[harmonic transition-state theory on RPBE//rev-vdW-DF2] reaction Ti(N(CH3)2)2Cl* → Ti(N(CH3)2)2* + Cl* on Al-terminated γ-TiAl(110) (remark: may include the slab's own magnetism): decadic logarithm of the forward rate coefficient in s⁻¹ at 200 °C = 8.9, decadic logarithm of the forward rate coefficient in s⁻¹ at 300 °C = 9.7, decadic logarithm of the forward rate coefficient in s⁻¹ at 400 °C = 10.2, log10 of the reverse rate constant in s⁻¹ at 300 °C, per site at unit coverages = 12.1
[harmonic transition-state theory on rev-vdW-DF2] the reaction CH3NHC* → CH3NC* + H* on Ru(0001) (remark: this method missed its lab check on barriers): decadic logarithm of the forward rate coefficient in s⁻¹ at 200 °C = 3.4, decadic logarithm of the forward rate coefficient in s⁻¹ at 300 °C = 5.2, decadic logarithm of the forward rate coefficient in s⁻¹ at 400 °C = 6.4, log10 of the reverse rate constant in s⁻¹ at 300 °C, per site at unit coverages = 4.5
[harmonic transition-state theory on rev-vdW-DF2] reaction Co(tmeda)Cl2* → Co(CH3N(CH2)CH2CH2N(CH3)CH3)Cl2* + H* on Si-terminated CoSi2(111), tmeda: tetramethylethylenediamine (remark: this method missed its lab check on barriers): decadic logarithm of the forward rate coefficient in s⁻¹ at 200 °C = 3.9, decadic logarithm of the forward rate coefficient in s⁻¹ at 300 °C = 5.4, decadic logarithm of the forward rate coefficient in s⁻¹ at 400 °C = 6.5, log10 of the reverse rate constant in s⁻¹ at 300 °C, per site at unit coverages = 3.2, common logarithm of the reaction probability per molecule striking the surface from the gas at 300 °C = 0.0
[harmonic transition-state theory on optB88-vdW//rev-vdW-DF2] the reaction RhCl(PF3)2* + Zn(C2H5)* → Rh(PF3)2* + Zn(C2H5)Cl* on Rh(111) (remark: the same calculation in rev-vdW-DF2 missed its lab check on barriers; only an estimate, as no saddle converged; a reactant or product has no intact minimum): 200 °C forward rate constant per site at unit coverages, log10(k/s⁻¹) = 7.2, 300 °C forward rate constant per site at unit coverages, log10(k/s⁻¹) = 8.2, 400 °C forward rate constant per site at unit coverages, log10(k/s⁻¹) = 8.9
[harmonic transition-state theory on optB88-vdW//rev-vdW-DF2] reaction Mo((CH3)3CN)(N(CH3)2)* → Mo((CH3)3CN)* + N(CH3)2* on Mo(111) (remark: the same calculation in rev-vdW-DF2 missed its lab check on barriers): decadic logarithm of the forward rate coefficient in s⁻¹ at 200 °C = 5.3, decadic logarithm of the forward rate coefficient in s⁻¹ at 300 °C = 6.7, decadic logarithm of the forward rate coefficient in s⁻¹ at 400 °C = 7.7, log10 of the reverse rate constant in s⁻¹ at 300 °C, per site at unit coverages = 10.1
[harmonic transition-state theory on RPBE//rev-vdW-DF2] acac(ads) + HCOOH(ads) → Hacac(ads) + HCOO(ads) on Ir(211), Hacac: acetylacetone (enol), acac: acetylacetonate (remark: the saddle is mainly another motion than the bond's breaking): 200 °C forward rate constant per site at unit coverages, log10(k/s⁻¹) = 7.4, 300 °C forward rate constant per site at unit coverages, log10(k/s⁻¹) = 8.2, 400 °C forward rate constant per site at unit coverages, log10(k/s⁻¹) = 8.7, log10 of the reverse rate constant in s⁻¹ at 300 °C, per site at unit coverages = 5.4
[harmonic transition-state theory on optB88-vdW//rev-vdW-DF2] the reaction MoO2Cl* → MoOCl* + O* on Si-terminated Mo5Si3(110) (remark: the same calculation in rev-vdW-DF2 missed its lab check on barriers; the saddle has no imaginary mode on a rigid slab): decadic logarithm of the forward rate coefficient in s⁻¹ at 200 °C = 10.1, decadic logarithm of the forward rate coefficient in s⁻¹ at 300 °C = 10.8, decadic logarithm of the forward rate coefficient in s⁻¹ at 400 °C = 11.2, log10 of the reverse rate constant in s⁻¹ at 300 °C, per site at unit coverages = 7.5
[harmonic transition-state theory on optB88-vdW//rev-vdW-DF2] reaction Sc(CH3CH(CH2)CH3)Cp2* → Sc(CH3C(CH2)CH3)Cp2* + H* on Al/Sc-terminated Al3Sc(111) (remark: the same calculation in rev-vdW-DF2 missed its lab check on barriers; a pose with a barely broken bond is lower): decadic logarithm of the forward rate coefficient in s⁻¹ at 200 °C = 9.1, decadic logarithm of the forward rate coefficient in s⁻¹ at 300 °C = 10.0, decadic logarithm of the forward rate coefficient in s⁻¹ at 400 °C = 10.6
[harmonic transition-state theory on RPBE//rev-vdW-DF2] CH3NCH2(ads) → CH3NCH(ads) + H(ads) on hexagonal MoSi2(10-11) (Si termination): decadic logarithm of the forward rate coefficient in s⁻¹ at 200 °C = 3.6, decadic logarithm of the forward rate coefficient in s⁻¹ at 300 °C = 5.3, decadic logarithm of the forward rate coefficient in s⁻¹ at 400 °C = 6.5, log10 of the reverse rate constant in s⁻¹ at 300 °C, per site at unit coverages = 4.5, common logarithm of the reaction probability per molecule striking the surface from the gas at 300 °C = -5.6
[harmonic transition-state theory on rev-vdW-DF2] reaction Al(CH3CH(CH2)CH3)3* → Al(CH3CH(CH2)CH3)2* + CH3CH(CH2)CH3* on Al-terminated Al3Ti(110) (remark: this method missed its lab check on barriers): decadic logarithm of the forward rate coefficient in s⁻¹ at 200 °C = 12.3, decadic logarithm of the forward rate coefficient in s⁻¹ at 300 °C = 12.4, decadic logarithm of the forward rate coefficient in s⁻¹ at 400 °C = 12.4, log10 of the reverse rate constant in s⁻¹ at 300 °C, per site at unit coverages = 7.7, common logarithm of the reaction probability per molecule striking the surface from the gas at 300 °C = 0.0
[harmonic transition-state theory on RPBE//rev-vdW-DF2] reaction Si(CH3)2(N(CH3)2)* → N(CH3)2* + Si(CH3)2* on W(110): decadic logarithm of the forward rate coefficient in s⁻¹ at 200 °C = 7.6, decadic logarithm of the forward rate coefficient in s⁻¹ at 300 °C = 8.7, decadic logarithm of the forward rate coefficient in s⁻¹ at 400 °C = 9.4, log10 of the reverse rate constant in s⁻¹ at 300 °C, per site at unit coverages = 5.3
[harmonic transition-state theory on r²SCAN+rVV10//rev-vdW-DF2] bond scission of adsorbed SiCl2CH3 that gives CH3* and SiCl2* on the Si-terminated (10-12) surface of NbSi2 (remark: the same calculation in rev-vdW-DF2 missed its lab check on barriers): decadic logarithm of the forward rate coefficient in s⁻¹ at 200 °C = 1.5, decadic logarithm of the forward rate coefficient in s⁻¹ at 300 °C = 3.4, decadic logarithm of the forward rate coefficient in s⁻¹ at 400 °C = 4.7, log10 of the reverse rate constant in s⁻¹ at 300 °C, per site at unit coverages = 2.7
[harmonic transition-state theory on r²SCAN+rVV10//rev-vdW-DF2] *Ta(NH)Br + *H → *Ta(NH) + *HBr step over N-terminated ε-phase TaN(10-11) (remark: the same calculation in rev-vdW-DF2 missed its lab check on barriers; only an estimate, as no saddle converged): 200 °C forward rate constant per site at unit coverages, log10(k/s⁻¹) = -19.7, 300 °C forward rate constant per site at unit coverages, log10(k/s⁻¹) = -13.8, 400 °C forward rate constant per site at unit coverages, log10(k/s⁻¹) = -9.6
[harmonic transition-state theory on rev-vdW-DF2] surface reaction CCHCHCHC(ads) + O(ads) → CCHCCHC(ads) + OH(ads) on Ni(111) (remark: this method missed its lab check on barriers; a much lower path may exist): 200 °C forward rate constant per site at unit coverages, log10(k/s⁻¹) = -6.5, 300 °C forward rate constant per site at unit coverages, log10(k/s⁻¹) = -3.1, 400 °C forward rate constant per site at unit coverages, log10(k/s⁻¹) = -0.7, log10 of the reverse rate constant in s⁻¹ at 300 °C, per site at unit coverages = 4.3
[harmonic transition-state theory on r²SCAN+rVV10//rev-vdW-DF2] reaction Ni(CH3CH(CH3)NCHCHNC(CH3)CH3)(iPr-dad)* → Ni(iPr-dad)* + CH3CH(CH3)NCHCHNC(CH3)CH3* on Al/Ni-terminated NiAl(110), iPr-dad: 1,4-diisopropyl-1,4-diazabutadiene (remark: the same calculation in rev-vdW-DF2 missed its lab check on barriers; the barrier may be far too high, as the path may not begin at the reactant's lowest pose): decadic logarithm of the forward rate coefficient in s⁻¹ at 200 °C = 1.9, decadic logarithm of the forward rate coefficient in s⁻¹ at 300 °C = 3.8, decadic logarithm of the forward rate coefficient in s⁻¹ at 400 °C = 5.1, log10 of the reverse rate constant in s⁻¹ at 300 °C, per site at unit coverages = -0.3
[harmonic transition-state theory on rev-vdW-DF2] the reaction MoI4* + SiCl3* → MoI3* + SiCl3I* on Si-terminated Mo3Si(110) (remark: this method missed its lab check on barriers): 200 °C forward rate constant per site at unit coverages, log10(k/s⁻¹) = 5.1, 300 °C forward rate constant per site at unit coverages, log10(k/s⁻¹) = 6.5, 400 °C forward rate constant per site at unit coverages, log10(k/s⁻¹) = 7.4